formula	space group	case	functional	V/N [Å³/atom]
PtCu4	R-3m	+1.5% biaxial strain in the (0001) plane	WC	12.6
LaCr$_{2}$B$_{6}$	Immm	-	PBEsol	9.4
SrVN$_{2}$	P4/nmm	at a pressure of 20 GPa	PBEsol	12.0
InAl$_{3}$NAs$_{3}$	Cm	+3% (001) biaxial strain	GFN1-xTB (tight binding)	19.8